DFT results

We ran r2SCAN+rVV10 on In3MgNa3I8 in R-3m and found that its theoretical Eg is 2.30 eV.

When MnTi3Sb2P6O24 in P1 is calculated with r2SCAN+U, the opposite-spin valence band edge below the VBM is 1.53 eV and the CBM offset between the two spin channels is 0.19 eV.

When Gd3CuSiS7 in P63 is calculated with r2SCAN meta-GGA, the dNN(Si–S) is 2.10 Å, the dNN(Cu–S) is 2.23 Å and the dNN(Gd–S) is 2.79 Å.

When rhombohedral K2Sn2O3 in R-3m is calculated with r2SCAN meta-GGA, the effective mass of electrons is 0.48 m0.